Computed values

Formula; Symmetry; Case; Functional; Remark; E_vac − E_CBM [eV]
ordered GaP0.5Sb0.5 (11-20) surface; P3m1; 6.2 Å slab; PBE; -; 4.60
chalcopyrite-type CuInTe2 (110) surface; -; 8.7 Å slab; HSE06; -; 3.57
ScGe2SbS5; P3m1; sheet, 1 layer; rev-vdW-DF2; doubtful; 5.69
Ba1 Hf1 N2 (11-20) surface; R3m; 7.3 Å slab; PBEsol; -; 2.44